Simulation summary

formula	case	method	remark	(0/-1) charge transition level above the a-Si3N4 VBM [eV]
near-interface N DB (backed by 2 Si) in the SiO2/Si3N4 stack	3.7 Å into the amorphous Si3N4 from interface 2	hybrid DFT (HSE06)	one site in one model; this method missed its lab check	1.11